Compound & Symmetry & Theory & Remark & Result \\
\hline
hexagonal C(0001)/rhombohedral CaPtF$_{6}$(01$\bar{1}$2) interface & - & r2SCAN+rVV10 with HSE06 band edges & this method failed a lab check: a barrier's change between two metals on one substrate & Schottky barrier height for electrons 0.661 eV; Schottky barrier height for holes 3.99 eV \\
tetragonal TiAl$_{3}$(112) on a tetragonal TiAl(101) substrate & - & r2SCAN+rVV10 & - & interface separation energy 3.77 J m⁻²; shortest interfacial contact distance 2.72 angstrom; ΔΦ (TiAl$_{3}$ relative to TiAl) -0.175 eV \\
P-421m BaTe3(001) on F-43m GaAs(100) & - & r2SCAN+rVV10 with HSE06 band edges & - & valence-band edge of BaTe$_{3}$ above that of GaAs -0.486 eV; conduction-band edge of BaTe$_{3}$ above that of GaAs -0.409 eV \\
W$_{0.25}$Mo$_{0.75}$S$_{2}$/HfSSe bilayer & - & r2SCAN+rVV10 with HSE06 band edges & this method failed a lab check: barrier for holes & valence-band edge of HfSSe above that of W0.25Mo0.75S2 -0.0361 eV \\
hexagonal LaCu$_{2}$(10$\bar{1}$1) on a cubic TaN(100) substrate, lattice match 2 & - & r2SCAN+rVV10 & - & interface separation energy 1.91 J m⁻²; shortest interfacial contact distance 2.12 angstrom; ΔΦ (LaCu$_{2}$ relative to TaN) -0.257 eV \\
cubic YB$_{12}$(100) on a tetragonal TlAlF$_{4}$(001) substrate & - & r2SCAN+rVV10 & this method failed a lab check: work of separation & interface separation energy 0.414 J m⁻² \\
cubic Ar(110)/rhombohedral BaB$_{2}$O$_{4}$(11$\bar{2}$0) heterostructure & - & r2SCAN+rVV10 with HSE06 band edges & - & valence-band edge of Ar above that of BaB$_{2}$O$_{4}$ -4.32 eV; conduction-band edge of Ar above that of BaB$_{2}$O$_{4}$ -0.635 eV \\
GaN/Ga$_{0.625}$Al$_{0.375}$N heterojunction, coherently strained to (0001)-oriented GaN & - & HSE06 + spin-orbit coupling & this method failed a lab check: barrier for holes & valence-band edge of GaN above that of Ga0.625Al0.375N 0.242 eV \\
tetragonal CoF$_{2}$(110) on a monoclinic TaON(11$\bar{1}$) substrate & - & r2SCAN+rVV10 & - & interface separation energy 1.96 J m⁻²; shortest interfacial contact distance 1.96 angstrom; interfacial dipole shift 0.640 eV \\
USc5C5 & C2/m & r2SCAN & - & shear elastic modulus 94 GPa; Young's modulus (Y) 233 GPa \\
cubic TiRe(110) on a cubic NbRh$_{3}$(110) substrate & - & r2SCAN+rVV10 & - & interface separation energy 5.00 J m⁻²; shortest interfacial contact distance 2.41 angstrom; ΔΦ (TiRe relative to NbRh$_{3}$) 0.390 eV \\
YOBr/PtTe$_{2}$ bilayer & - & r2SCAN+rVV10 with HSE06 band edges & - & conduction-band edge of YOBr above that of PtTe$_{2}$ 1.73 eV \\